When a Ga atom (bonded to 5 O and 1 H; to 4 O without the defect; 2.14 Å from the defect) at interstitial H (charge -1; as H on metal; nearest metals In at 1.8 Å, Ga at 2.1 Å, Ga at 2.6 Å, Ga at 2.8 Å and Ga at 2.8 Å) in a-InGaZnO4 (cooling rate 3 K/ps) is calculated with HSE06 on r2SCAN geometries (remark: such values missed their lab check; a learned potential made the glass; usually not the lowest form at this charge; includes a lasting rearrangement of the glass), the C_Q (e²qQ/h) of ⁷¹Ga is 14.7 MHz.

When a Ga atom (neighbours O at 1.85, 1.91, 1.96, 1.98 and 2.00 Å; nearest metal Zn at 2.95 Å; 2.64 Å from the defect) at interstitial H (charge +1; as a hydroxyl; nearest metals Zn at 2.4 Å, In at 2.5 Å, Ga at 2.6 Å, Ga at 2.9 Å and In at 2.9 Å) in amorphous In-Ga-Zn oxide (In:Ga:Zn = 3:1:2) is calculated with r2SCAN (remark: such values missed their lab check; a learned potential made the glass; includes a lasting rearrangement of the glass; the sign means little, as η is near 1), the C_Q (e²qQ/h) of ⁷¹Ga is 8.3 MHz and the electric-field-gradient (EFG) asymmetry η is 1.

We ran LAK on r2SCAN geometries on a Ga atom (bonded to 4 O at 1.83 to 1.89 Å) (the lower in coupling of 2 such) in amorphous GaZnO_x (Ga/Zn = 1/5) (undefected host, quenched structure no. 2) (remark: such values missed their lab check; a learned potential made the glass; the sign means little, as η is near 1) and found that its C_Q (e²qQ/h) of ⁷¹Ga is -13.4 MHz.

When a Ga atom (bonded to 5 O at 1.86 to 2.19 Å) in amorphous In-Ga-Zn-O (In:Ga:Zn = 2:2:1) (undefected host, quenched structure no. 2) is calculated with LAK on r2SCAN geometries (remark: such values missed their lab check; a learned potential made the glass; the sign means little, as η is near 1), the C_Q (e²qQ/h) of ⁷¹Ga is 15.9 MHz.

We ran r2SCAN on a Ga atom (bonded to 4 O at 1.82 to 1.87 Å) in amorphous In-Ga-Zn-O (In:Ga:Zn = 2:1:2) (undefected host, quenched structure no. 1) (remark: such values missed their lab check; a learned potential made the glass) and found that its C_Q (e²qQ/h) of ⁷¹Ga is 11.1 MHz and its electric-field-gradient (EFG) asymmetry η is 0.65.

When a Ga atom (bonded to 4 O; 3.49 Å from the defect) at an O vacancy holding one H (charge +1; as H on metal; the missing O was bonded to 2 Ga and 2 Zn; nearest metals Ga at 1.8 Å, Ga at 2.3 Å, Zn at 2.3 Å, Zn at 2.5 Å and Zn at 3.2 Å) in amorphous In-Ga-Zn-O (In:Ga:Zn = 1:3:6) is calculated with LAK on r2SCAN geometries (remark: such values missed their lab check; a learned potential made the glass), the C_Q (e²qQ/h) of ⁷¹Ga is -16.4 MHz.

When a Ga atom (bonded to 4 O; 3.82 Å from the defect) at an O vacancy (charge +2; the missing O was bonded to 2 In, 1 Ga and 1 Zn; nearest metals Ga at 2.0 Å, In at 2.1 Å, In at 2.5 Å, Zn at 2.6 Å and Zn at 3.2 Å) in amorphous In-Ga-Zn-O (In:Ga:Zn = 4:2:3) is calculated with LAK on r2SCAN geometries (remark: such values missed their lab check; a learned potential made the glass), the C_Q (e²qQ/h) of ⁷¹Ga is 18.0 MHz.

We ran HSE06 on r2SCAN geometries on a Ga atom (bonded to 5 O; 2.41 Å from the defect) at interstitial H (charge -1; as a hydroxyl; nearest metals Ga at 2.4 Å, Ga at 2.4 Å, Zn at 2.9 Å, Ga at 2.9 Å and Ga at 3.3 Å) in amorphous GaZnO_x (Ga/Zn = 5/1) (remark: such values missed their lab check; a learned potential made the glass; metals trap two of the electrons, and in HSE06 such forms are almost never as stable as charge +1) and found that its C_Q (e²qQ/h) of ⁷¹Ga is 17.9 MHz.